First-principles data

crystal & symmetry & case & functional & remark & result \\
\hline
dissociation of adsorbed cyclo[CH(SiI2)CHCHCHCH] into adsorbed cyclo[CH(SiI)CHCHCHCH] and adsorbed I on the Si-terminated (021) surface of C49-TiSi2 (cell axes ordered a < c < b) & - & - & harmonic transition-state theory on r2SCAN+rVV10//rev-vdW-DF2 & the same calculation in rev-vdW-DF2 missed its lab check on barriers & log10 of the forward rate constant in s⁻¹ (200 °C) 12.4; log10 of the forward rate constant in s⁻¹ (300 °C) 12.6; log10 of the forward rate constant in s⁻¹ (400 °C) 12.7; log10 of the backward rate constant in s⁻¹ (300 °C, per site at unit coverages) 1.6 \\
beryllium and titanium co-doped zinc blende AlN, 16.7 at.% Be and 16.7 at.% Ti on the cation sublattice & - & unstressed, disorder represented by a single Al32Be8Ti8N48 quasirandom cell & r2SCAN & not checked against measurements & energy relative to the wurtzite phase 43.1 meV per formula unit \\
bare hexagonal La2O3(0001) & - & surface O atom (bonded to 3 La, and to Hf of the adsorbate; 0.5 Å above the adsorbate-free surface's top heavy atom) beside intact adsorbed HfCp(NMe2)3, coverage 0.83 per nm² & r2SCAN+rVV10 & - & shortest bond length O-La 2.47 Å; longest bond length O-La 2.48 Å; bond length O-Hf (to the adsorbate) 2.06 Å \\
Zn4SeS3 & P-43m & Ru on Zn's site, an ordered alloy & G0W0 from r2SCAN + r2SCAN relaxation energies & less sure for a partly filled d or f shell; the host's gap may be too narrow; not converged with the cell's size; not checked against measurements & transition level above valence band (+2/+1) 0.86 eV \\
α-quartz SiO2(0001) with 9.7 geminal silanols per nm² & - & band of the O-H stretch of hydrogen-bonded OH bonded to Si (the higher in wavenumber of 2 such; 2 modes per cell) at the reacting site before the step O-H* + HfCl4 → O-HfCl3* + HCl, 1.4 nm² cell & r2SCAN+rVV10 & not checked against measurements & infrared intensity (per cell, field normal to the surface) 0.0 km/mol \\
LiTaO3 & R3c & cleavage on the (11-20) plane, LiNbO3-type structure, a corrugated cut whose sides interlock by 0.72 Å, with O outermost on both sides & r2SCAN & not checked against measurements & rigid work of separation (both faces together, unrelaxed) 5.10 J/m²; peak traction (in rigid separation) 34.2 GPa; opening at the peak traction 0.6 Å; rigid work of separation per broken bond 1.09 eV \\
first transition structure for aqueous OH⁻ scission of the Si-Si bond of the silicon cluster model Si(SiH3)(OH)2-SiH3 & - & 2 further explicit waters, etchant at 1 mol/L, associative path; at this point: Si-O forms & B3LYP-D4/C-PCM & - & Si-Si distance (bond to the leaving group) 2.348 Å; magnitude of the imaginary frequency 92 cm-1; Si-O distance (forming bond) 2.472 Å; angle between the forming bond and the bond to the leaving group 77 degrees \\
sinoite (disilicon dinitride oxide) & - & Mn on the Si site, M_tot = 4 μ_B at q = -1, M_tot = 5 μ_B at q = -2 & r2SCAN & from an extrapolated curve; such barriers missed their lab check, and real ones can be far lower & classical capture barrier from the configuration-coordinate curves (hole capture at charge -2) 1.61 eV \\